Computed values

According to SCAN, Mg2SeS (space group P-4m2) has an energy of mixing from MgSe and MgS in the F-43m structure of 7.317 meV/atom.